O hopping along O-Si⁴⁺-O at a Si(001)/SiO2 interface, model B (around 20: Si-O-Si 149° and 144°) was studied in PET-MAD (a learned potential), where its energy difference for the hop (final minus initial) equals -0.0962 eV and its diffusion barrier equals 0.83 eV. Within PET-MAD (a learned potential), Ga making the Si(0)-Si(+3)-O diffusion jump at the (110)-oriented Si/SiO2 boundary subjected to -1.2% strain (structural model A, entry no. 1: 2.33 Å Si-Si bond, 125° Si-O-Si angle) is found to have an energy difference for the hop (final minus initial) of 0.526 eV and a diffusion barrier of 1.26 eV. Within PET-MAD (a learned potential), S hopping along Si⁰-Si¹⁺-O at a Si(110)/SiO2 interface, model D (entry 57: Si-Si 2.41 Å, Si-O-Si 152°) at +3.0% strain is found to have an energy difference for the hop (final minus initial) of 2.89 eV and a diffusion barrier of 3.59 eV. Within PET-MAD (a learned potential), the elementary diffusion step of P across the O–Ge–O unit, with Si(IV) replaced by Ge, at the SiO2-on-Si(001) boundary (structural model A, around site 20, 144° and 132° Si–O–Si bridges) is found to have an energy difference for the hop (final minus initial) of -0.642 eV and a diffusion barrier of 1.40 eV. the S diffusion hop along the Al–O–Si⁴⁺ path with Al on one Si⁴⁺ site in a-SiO2 (model B, across 2, ∠Si–O–Si = 117°) was studied in r²SCAN (VASP, relaxed), where its energy difference for the hop (final minus initial) equals 0.0934 eV and its diffusion barrier equals 0.479 eV. Within PET-MAD (a learned potential), C hopping along Si⁰-Ge(for Si³⁺)-NH(for O) at a Si(001)/SiO2 interface, model A (entry 1: Si-Si 2.39 Å, Si-O-Si 118°) is found to have an energy difference for the hop (final minus initial) of 0.833 eV and a diffusion barrier of 1.71 eV. the O–Si⁴⁺–O migration pathway of Ge around site 18 at the SiO2/Si(001) interface (model A, Si–O–Si = 144° and 154°, strain ε = +0.7%) was studied in PET-MAD (a learned potential), where its energy difference for the hop (final minus initial) equals 1.08 eV and its diffusion barrier equals 1.36 eV. Within PET-MAD (a learned potential), B hopping along Si³⁺-O-Si³⁺ at a Si(111)/SiO2 interface, model A (across 36: Si-O-Si 152°) is found to have an energy difference for the hop (final minus initial) of 0.0686 eV and a diffusion barrier of 0.749 eV. Within r²SCAN (CP2K, relaxed), the interfacial Se hop in Si(001)/SiO2 (model B, O-Si⁴⁺-O route around site 21, ∠Si-O-Si 150°/141°) is found to have an energy difference for the hop (final minus initial) of -1.02 eV and a diffusion barrier of 0.41 eV. the H hop at Si(110)/SiO2 (interface model D, path Si¹⁺-O-Si⁴⁺, across #16, Si-O-Si = 140°) was studied in PET-MAD (a learned potential), where its energy difference for the hop (final minus initial) equals 0.280 eV and its diffusion barrier equals 1.25 eV. N migration along the O–Si⁴⁺–O path in a-SiO2 containing an oxygen vacancy (around site 13, Si–O–Si angles 120° and 151°) was studied in r²SCAN (VASP, on a learned potential's structure), where its energy difference for the hop (final minus initial) equals -0.621 eV and its diffusion barrier equals 5.15 eV. Within PET-MAD (a learned potential), C hopping along NH(for O)-Si⁴⁺-NH(for O) at a Si(001)/SiO2 interface, model A (around 4: Si-O-Si 126° and 162°) at -5.0% strain is found to have an energy difference for the hop (final minus initial) of 0.867 eV and a diffusion barrier of 3.67 eV. Within PET-MAD (a learned potential), C hopping along O-Si³⁺-O in amorphous SiO2 with an oxygen vacancy (around 2: Si-O-Si 115° and 119°) at +0.2% strain is found to have an energy difference for the hop (final minus initial) of 0.372 eV and a diffusion barrier of 2.30 eV. Within r²SCAN (CP2K, relaxed, mesh: 1, spin orbit: False), Si(110)–SiO2 interface model C with S migrating via Si³⁺–O–Pt_Si (substitutional Pt at the Si⁴⁺ position, crossing no. 12, θ(Si–O–Si) = 136°, ε = -0.1%) is found to have an energy difference for the hop (final minus initial) of -2.55 eV and a diffusion barrier of 0.429 eV. Within PET-MAD (a learned potential), the Si²⁺–O–Si⁴⁺ diffusion path of P across bridge #29 (160° angle at O) at the model B Si(001)–SiO2 interface for the q = +1 charge state is found to have an energy difference for the hop (final minus initial) of 0.452 eV and a diffusion barrier of 1.10 eV. Within PET-MAD (a learned potential), Si hopping along Si⁴⁺-O-Si⁴⁺ in amorphous SiO2, model A (across 1: Si-O-Si 119°) is found to have an energy difference for the hop (final minus initial) of -0.376 eV and a diffusion barrier of 0.758 eV. Al hopping along Si⁰-Si²⁺-O at a rough Si(001)/SiO2 interface (entry 8: Si-Si 2.30 Å, Si-O-Si 132°) with charge +2 was studied in r²SCAN (CP2K, relaxed, mesh: 1), where its energy difference for the hop (final minus initial) equals -0.446 eV and its diffusion barrier equals 1.08 eV. Within r²SCAN (VASP, relaxed, arrangements: 3, test path: True), the Li atom migrating along Si(0)–Si(II)–O in Si(001)–SiO2 interface model A (entry 10, 2.37 Å Si–Si bond, 138° Si–O–Si angle) strained by +6.0% is found to have an energy difference for the hop (final minus initial) of -0.577 eV and a diffusion barrier of 0.149 eV. Within PET-MAD (a learned potential), the P jump across Si–O–Si bridge 19 (143°) of the model A Si(110)–SiO2 interface at +4.4% strain, following Ge (in place of Si³⁺), CH2 (in place of O) and Si⁴⁺ in that order is found to have an energy difference for the hop (final minus initial) of 0.340 eV and a diffusion barrier of 0.944 eV. Within PET-MAD (a learned potential), Pd hopping along Si⁴⁺-O-Si⁴⁺ in amorphous SiO2, model A (across 5: Si-O-Si 125°) at +4.0% strain is found to have an energy difference for the hop (final minus initial) of -0.534 eV and a diffusion barrier of 0.23 eV. Ge hopping along O-Si⁴⁺-CH2(for O) at a Si(110)/SiO2 interface, model D (around 6: Si-O-Si 127° and 123°) was studied in PET-MAD (a learned potential), where its energy difference for the hop (final minus initial) equals -0.272 eV and its diffusion barrier equals 0.625 eV. Ca hopping along Si⁰-Si²⁺-O at a Si(001)/SiO2 interface, model A (entry 20: Si-Si 2.36 Å, Si-O-Si 139°) at +8.0% strain with charge +1 was studied in PET-MAD (a learned potential), where its energy difference for the hop (final minus initial) equals 0.716 eV and its diffusion barrier equals 0.885 eV. Within HSE06 (VASP, on relaxed structures), B hopping along Si³⁺-O-Ge(for Si⁴⁺) at a rough Si(001)/SiO2 interface (across 28: Si-O-Si 163°) at +0.4% strain is found to have an energy difference for the hop (final minus initial) of -0.609 eV and a diffusion barrier of 0.645 eV. Within HSE, N hopping along O-Si⁴⁺-NH(for O) in amorphous SiO2, model C (around 33: Si-O-Si 126° and 155°) is found to have an energy difference for the hop (final minus initial) of -1.30 eV and a diffusion barrier of 2.05 eV.